Simulation summary

Task: estimate the r2SCAN with HSE06 band edges result for a sulfur substitutional on oxygen in CrVO4-type indium phosphate (site 8g at 0.24 0.47 0.25).
Answer: emission FWHM at room temperature for electron capture in charge state +1 0.66 eV

Q: What does r2SCAN with HSE06 band edges give for Ba vacancy in Ba2ScSbO6 (Fm-3m) (remark: further charges may be stable)?
A: The emission FWHM at room temperature for electron capture in charge state -1 is 0.59 eV.